Task: estimate the r2SCAN+rVV10 result for rhombohedral NaTlGa2Cl8 in R-3, rhombohedral.
Answer: ab-plane hole mass 12 mₑ and mh* (∥ c) 7.8 mₑ

Q: What does r2SCAN+rVV10 give for triclinic C21H13CdNO4 in P-1, triclinic?
A: The heat of formation is -0.21 eV/atom.

Q: What does r2SCAN+rVV10 shifted to the HSE06 gap give for monoclinic Rb4CuAuP2 in C2/m, monoclinic?
A: The refractive index along the b axis at 589 nm is 2.45, the real part of the refractive index at 589 nm with the electric field 25° off the a axis is 2.98 and the principal refractive index at 589 nm (axis inclined 24° to c) is 3.46.

Q: What does r²SCAN give for tetragonal Zr2VNi9 in P4/mmm, tetragonal?
A: The interband imaginary permittivity ε″ at 3 eV is 25 and the interband imaginary permittivity ε″ at 5 eV is 6.9.

Q: What does r2SCAN+rVV10 shifted to the HSE06 gap give for C27H29NO6S in P1?
A: The refractive index extrapolated to infinite wavelength is 1.71, the ion-clamped dielectric constant is 2.92, the index of refraction at 589 nm is 1.74, the long-wavelength birefringence is 0.095, the Δn at 589 nm is 0.109 and the reciprocal dispersive power is 31.

Task: estimate the r²SCAN result for Cu2Au4ZnIn in R-3m.
Answer: elastic stiffness C11 189 GPa, elastic stiffness C12 123 GPa, elastic stiffness C13 106 GPa, elastic stiffness C33 174 GPa, elastic stiffness C44 15.3 GPa and elastic stiffness C14 -23.2 GPa

Q: What does r2SCAN+U give for tetragonal Ba5Ho8Mn4O21 in I4/m, tetragonal?
A: The O 2p PDOS per atom integrated over occupied states is 5.1 and the centre of gravity of the occupied O 2p states with respect to the top of the valence band is -3.38 eV.

Q: What does r²SCAN give for cubic Sc6Ni13Ga4 in Im-3m, cubic?
A: The heat of formation is -0.56 eV/atom.

Q: What does r²SCAN give for cubic NiV5S8 in F-43m, cubic?
A: The density is 3.89 g cm⁻³.

Q: What does r²SCAN give for monoclinic MnZn13 in C2/m, monoclinic?
A: The ρ × λ (worst axis) is 42.2 ×10⁻¹⁶ Ω m².

Q: What does r2SCAN+rVV10 give for Rb2NaAlP2 in Ibam?
A: The V/N is 26.4 Å^3/atom.

Q: What does r²SCAN give for orthorhombic Sc6MnRh5 in Immm, orthorhombic?
A: The heat of formation is -0.88 eV/atom.

Q: What does r²SCAN give for tetragonal CoRh3Ga4 in P4/mmm, tetragonal?
A: The heat of formation is -0.59 eV/atom.

Q: What does r²SCAN give for monoclinic FrCr3S5 in C2/m, monoclinic?
A: The V/N is 20.6 Å^3/atom.

Task: estimate the r²SCAN result for orthorhombic Ru2ZnSi in Cmcm, orthorhombic.
Answer: heat of formation -0.38 eV/atom

Task: estimate the r²SCAN result for tetragonal Pd3Al in I4/mcm, tetragonal.
Answer: ρ × λ (worst axis) 15.2 ×10⁻¹⁶ Ω m²

Task: estimate the r²SCAN result for Ba8PdAgAu2 in P2/m.
Answer: N(EF) including spin-orbit coupling 0.79 per eV per atom

Q: What does r²SCAN give for tetragonal Ni4Sb in I4/m, tetragonal?
A: The ⟨V_Bader⟩(Ni) is 11.1 Å³ and the ⟨V_Bader⟩(Sb) is 16.1 Å³.

Q: What does r2SCAN+rVV10 give for trigonal CaMnTe2 in P-3m1, trigonal?
A: The EFG tensor eigenvalue Vzz for Ca is -0.76 ×10²¹ V/m², the ηQ(Ca) is 0.01, the magnitude of the Ca quadrupole coupling constant is 0.753 MHz, the highest Ca NQR frequency is 0.161 MHz, the EFG tensor eigenvalue Vzz for Mn is -0.31 ×10²¹ V/m² and the ηQ(Mn) is 0.09.

Q: What does r²SCAN give for orthorhombic perovskite GdRuO3?
A: The m*_DOS (electrons) is 5.2 mₑ, the effective density of states at the conduction band edge at room temperature is 3e+20 per cm³, the energy separation to the next conduction band of the same spin is 0.01 eV, the hole effective mass mp* is 2.4 mₑ, the hole DOS effective mass is 7.8 mₑ and the VB effective density of states at room temperature is 5.4e+20 per cm³.

Task: estimate the r²SCAN result for monoclinic Ti2Pd4Cu3 in C2/m, monoclinic.
Answer: ⟨V_Bader⟩(Ti) 9.5 Å³, ⟨V_Bader⟩(Pd) 17.0 Å³ and ⟨V_Bader⟩(Cu) 12.5 Å³

Q: What does r²SCAN give for tetragonal Pr2WC2 in P4_2/mnm, tetragonal?
A: The elastic stiffness C11 is 252 GPa, the elastic stiffness C12 is 78.4 GPa, the elastic stiffness C13 is 89.8 GPa, the elastic stiffness C33 is 188 GPa, the elastic stiffness C44 is 65.9 GPa and the elastic stiffness C66 is 81.5 GPa.

Q: What does HSE give for KInI2 in P4/mmm?
A: The calculated lowest direct bandgap is 1.91 eV, the calculated SOC-corrected band gap is 1.82 eV and the calculated spin-orbit-corrected direct band-gap energy is 1.82 eV.

Q: What does r2SCAN+rVV10 give for rhombohedral Pt3IrS8 in R-3m, rhombohedral?
A: The interband imaginary permittivity ε″ at 3 eV is 13 and the interband imaginary permittivity ε″ at 5 eV is 4.6.